DFT results

Within DD-PBE0 on HSE06 geometries, a lanthanum dopant on a zirconium site complexed with a vacancy on the oxygen sublattice in zircon-type ZrSiO4 (charge 0, spin 1/2, about Cs symmetry, nucleus: O with 1 Si at 1.61 Å and 2 Zr at 2.22 to 2.26 Å, 1.61 Å from the atom with the most spin) (remark: this charge is never the stable one) is found to have an isotropic ¹⁷O HFCC of -55.0 MHz, an axial component of the ¹⁷O hyperfine tensor, (A∥ − A_iso)/2 of -14.2 MHz, a ¹⁷O quadrupole coupling constant of 3.47 MHz and a site spin magnetisation (Voronoi-cell integration) of 0.088 electrons.

an unsupported 6-cation-layer ZrO2 (001) slab cleaved from the monoclinic P21/c phase (p(2×1), clean surfaces, 2 substitutional Sm at Zr sites with 1 O vacancy per 54 Å² cell, dopants in the surface cation layer) was studied in r2SCAN+rVV10 (remark: not checked against measurements), where its Sm substitution energy, bixbyite-structure Sm2O3 consumed and monoclinic ZrO2 produced equals -0.239 eV per Sm and its Δ(E_vac,near − E_vac,far) on doping (faces near to and far from the dopants) equals -1.37 eV.

Within DD-r2SCAN, an indium dopant on a hafnium site complexed with a vacancy on the oxygen sublattice in monoclinic HfO2 (P2_1/c) (most favourable atomic arrangement for each defect charge) (remark: not checked against measurements) is found to have a relaxation volume at charge +2, Fermi level at the top of the valence band of 2.2 Å^3 and a defect relaxation volume in charge state +2 at EF = E_CBM of 4.7 Å^3.

A surface Ti atom (bonded to H and 9 Ti, and to S of the adsorbate; 0.1 Å below the adsorbate-free surface's top heavy atom) beside reacted EtSH (split into C2H5S (on Ti) and H (on Ti)) on bare Ti(0001) (coverage 0.84 per nm²) was studied in RPBE ΔSCF on r2SCAN+rVV10 geometries (remark: its lab check passed, but had no case like this; other products may be lower), where its Ti 2p3/2 core-level binding energy (CLBE, Fermi-level reference, aligned to one measured peak) equals 453.59 eV and its titanium 2p3/2 core-electron binding energy shift (ΔCEBE) from the same level in the substrate equals -0.14 eV.

near-interfacial V_O defect with one F atom added, a-HfO2 on a-SiO2 (within non-crystalline SiO2, 1.5 Å from interface no. 1) was studied in HISS (remark: one site in one model; not checked against measurements), where its dissociation energy for release of a free F atom, defect charge q = +1 in both initial and final states equals 6.96 eV, its dissociation energy for release of a free F atom, defect charge q = 0 in both initial and final states equals 5.04 eV, its Eb(F) at EF = EV of a-HfO2 (vs. free F atom, Eb > 0 means bound) equals 2.50 eV, its Eb(F) at EF = midgap of a-HfO2 (vs. free F atom, Eb > 0 means bound) equals 5.67 eV and its energy released on binding a free F atom, with the Fermi level at the conduction-band minimum of amorphous HfO2 equals 6.01 eV.

Within RPBE//r2SCAN+rVV10, the removal of one surface atom as V(g) on initially clean (100) surface of VN after 3.0 N per nm² have each been replaced by 3 Cl (in-plane supercell area: 0.67 nm2) (remark: not checked against measurements; a rebuilt layer, which a real surface needn't reach; an upper bound; its electronic state is in doubt) is found to have a lowest removal energy found among the sites, with any ligands supplied by the surface of 5.39 eV.

Within r2SCAN+rVV10, the band of the C-C stretch of CH bonded to two C and Ru (mixed with the bend of CH bonded to two C and Ru; the higher in wavenumber of 2 such; 2 modes per cell) at the reacting site after the step RuCp2 → Ru(C5H5)* + C5H5* on bare (110)-oriented W (slab model with a cell area of 1.1 nm²) (remark: the product may have lower forms) is found to have an avg. bond length (stretching bonds) of 1.423 Å, a k∥ (Cartesian, interatomic, along the bond) of 28.0 eV/Å² and a contrib. of named motion to band of 78 %.

a single Ti adatom at a triangular-microfacet step edge (B step) on the (0001) face of Mg was studied in RPBE (remark: the same calculation in r2SCAN+rVV10 missed its lab check on barriers; the adatom is metastable, as it's lower once it enters or rearranges the surface), where its barrier to adatom hopping along the ascending step edge, on the lower terrace side equals 0.153 eV.